{"compound": "Cd₆Zn₂SSe₇", "space_group": "P3m1", "method": "HISS", "theoretical Eg^dir [eV]": 2.055, "direction-averaged hole mass mh (harmonic mean) [mₑ]": 0.410}
{"compound": "MgCdZn₂Se₄", "space_group": "R3m", "method": "HSE06", "theoretical Eg^dir [eV]": 2.013}
{"compound": "MgCd₂Hg₂Se₅", "space_group": "Imm2", "system": "on the lattice of MgCd2Hg2S5", "method": "HSE06", "theoretical Eg^dir [eV]": 1.286}
{"compound": "MgHgZn₂Te₄", "space_group": "R3m", "method": "LDA", "theoretical Eg^dir [eV]": 0.538}
{"compound": "PbHg₄Se₅", "space_group": "Imm2", "method": "HSE06", "theoretical Eg^dir [eV]": 1.254}
{"compound": "InAlPSb", "space_group": "Pmm2", "method": "HSE06", "theoretical Eg^dir [eV]": 0.938}
{"compound": "Zn₂ZrO₄", "space_group": "Imma", "method": "vdW-DF", "theoretical Eg^dir [eV]": 2.684}
{"compound": "RbKCsRhH6", "space_group": "P3m1", "method": "r²SCAN+D3(BJ)-ATM+SOC", "theoretical Eg^dir [eV]": 1.928}
{"compound": "3R-molybdenum disulfide", "space_group": "R3m", "system": "at 2 GPa", "method": "r²SCAN+D3(BJ)", "theoretical Eg^dir [eV]": 1.854}
{"compound": "Mg₂CdHgZn₂Te₆", "space_group": "P2", "system": "+1.2% biaxial strain in the (001) plane", "method": "TPSSh", "theoretical Eg^dir [eV]": 1.152}
{"compound": "RbYSSe", "space_group": "R3m", "method": "evGW0@PBEsol", "theoretical Eg^dir [eV]": 4.343}
{"compound": "SrAl₂As₂", "space_group": "P6₃/mmc", "method": "r²SCAN", "theoretical Eg^dir [eV]": 1.199}
{"compound": "K2PdClBr3", "space_group": "Amm2", "method": "GW (G0W0@r²SCAN)", "theoretical Eg^dir [eV]": 3.690}
{"compound": "HfTiSi₂O₈", "space_group": "I4̄m2", "method": "SG4", "theoretical Eg^dir [eV]": 2.776}
{"compound": "GaAl4As4Sb", "space_group": "Imm2", "system": "on the lattice of InAl4As4Sb", "method": "evGW0@r²SCAN", "theoretical Eg^dir [eV]": 1.914}
{"compound": "PtN₂O₂", "space_group": "R3̄m", "system": "+3% biaxial strain in the (0001) plane", "method": "r²SCAN+D3(BJ)", "theoretical Eg^dir [eV]": 2.191}
{"compound": "AlBN₂", "space_group": "Cm", "system": "-0.5% biaxial strain in the (100) plane", "method": "MN15", "theoretical Eg^dir [eV]": 6.491}
{"compound": "Cd₃Zn₃SeTe₅", "space_group": "P3m1", "system": "+2% uniaxial strain along [0001]", "method": "HSE06", "theoretical Eg^dir [eV]": 1.088, "E_strained − E_unstrained [meV per atom]": 2.727, "tension-positive uniaxial stress [GPa]": 1.414}
{"compound": "half-Heusler TiIrAs", "space_group": "F-43m", "system": "+1% biaxial strain in the (001) plane, other dimensions held", "method": "HSE06", "theoretical Eg^dir [eV]": 1.372}
{"compound": "GaAl₂Sb₃", "space_group": "Imm2", "method": "GW (G0W0@r²SCAN)", "theoretical Eg^dir [eV]": 1.855}
{"compound": "In2Al2AsSb3", "space_group": "P3m1", "method": "HSE06", "theoretical Eg^dir [eV]": 0.220}
{"compound": "Sr₃CaO₄", "space_group": "Pm3̄m", "system": "+1% uniaxial strain along [001]", "method": "WC", "theoretical Eg^dir [eV]": 3.213}
{"compound": "LaOH", "space_group": "R3̄m", "system": "on the lattice of AcOH", "method": "r²SCAN", "theoretical Eg^dir [eV]": 3.747}
{"compound": "Mg₂Zn₅Se₇", "space_group": "R3m", "system": "on the lattice of Mg2Zn5S7", "method": "CAM-B3LYP", "theoretical Eg^dir [eV]": 5.899}